DFT results

| formula | symmetry | theory | result |
|---|---|---|---|
| CeBaLiCl<sub>6</sub> | P-31c | r2SCAN+U | energy above hull (E<sub>hull</sub>) 63 meV atom⁻¹; mass per unit volume 2.98 g/cm^3 |
| Au<sub>2</sub>Ba<sub>5</sub>N<sub>2</sub> | C2/m | r2SCAN+rVV10 | colour parameter L* 63; CIE 1976 a* coordinate 3; CIELAB b* 4; CIE 1976 a,b chroma 5 |